Calculated properties

formula, case, method, remark, result
"a free-standing (111) film of 6 cation layers cut from cubic (fluorite, Fm-3m) CeO2", "1×2 cell, bare, doped with 2 Gd for Ce and 1 O vacancy per 102 Å² cell, dopants in the second cation layer", r²SCAN+rVV10, not checked against measurements; the k-mesh can miss a band edge; 4f levels left out, depth of the valence band maximum below the vacuum level of the face near the dopants 6.20 eV; ionisation energy of the far face 6.63 eV; surface electron affinity on the side of the slab closer to the dopants 4.22 eV; χ (surface far from the dopants) 4.65 eV; theoretical band gap (counting any surface states) 1.98 eV
P on Si's site with added H near the interface of SiO2 on Si0.75Ge0.25(001) strained to Si, 3.5 Å into the Si0.75Ge0.25 from interface 1, HSE06, one site in one model; this method missed its lab check, "A_iso(P3̄1) at the site of maximum spin density, q = +1 503.5 MHz"